Calculated properties

[ωB97M-V/SMD//B3LYP-D4 with no outer waters] [Cr(C4H5O6)(H2O)4]2+ cation in aqueous media, octahedral, quartet, ligand bound by 1 alcohol OH and 1 carboxyl O, protonated at alcohol O, carboxyl O and coordinated alcohol O; ligand, in any protonation state: L-tartrate: intrinsic atomic orbital charge on Cr = 1.59 e, intrinsic atomic orbital charge on the L-tartrate ligand = -0.36 e, mean intrinsic atomic orbital charge per water ligand = 0.19 e, intrinsic atomic orbital charge on the most positive H = 0.455 e, spin population on Cr = 2.93